1. monoclinic tribarium tungstate in C2/m, #12, holes in the valence band: HSE06 + spin-orbit coupling highest power factor over relaxation time (with a coefficient of at least 100 microvolt per K, 300 K) 5.7 ×10¹⁰ W/(m K² s)
2. orthorhombic LiSrSb in Pnma, #62: r2SCAN+rVV10 and r2SCAN electron Frohlich coupling 1.04, electron polaron binding 23 meV, electron polaron mass 0.55 m_e, hole Frohlich coupling 0.825, hole polaron binding 18 meV, hole polaron mass 0.34 m_e